DFT results

formula & theory & remark & refractive index at 633 nm \\
\hline
amorphous In63Zn37 oxide & r²SCAN with HSE06's shift & a learned potential made the glass & 2.157 \\